Computed values

Calculations on AuTaO3 (gold tantalum oxide) (space group R-3c) with HSE06 hybrid DFT yield a calculated band gap of 2.09 eV. Calculations on ordered Sn0.3Si0.7 (space group I-4m2) (under biaxial strain of -1.5% in the (001) plane) with r2SCAN+rVV10 yield a calculated band gap of 0.00 eV.